Calculations on a Ge dangling bond (backed by three Ge) near the interface of Al2O3 on Ge(001) (0.7 Å into the Ge from interface 1, the upper (001) face of Ge against Al2O3, total charge 0, reaction: Ge-H + H2O → Ge-OH + H2) with r2SCAN (remark: one path at one site in one model; an end point may not be fully relaxed; not checked against measurements) yield an energy of the final state with respect to the neutral passivated site alone and a free H2O molecule of 0.41 eV. With r2SCAN, we obtain for a near-interface Si dangling bond with three C back-bonds at SiO2/4H-SiC(11-20) (0.8 Å into the 4H-SiC from interface 1, total charge 0, reaction: Si-H + H2O → Si-OH + H2) (remark: one path at one site in one model; the products have a lower arrangement; not checked against measurements) an energy of the final state with respect to the neutral passivated site alone and a free H2O molecule of 0.97 eV.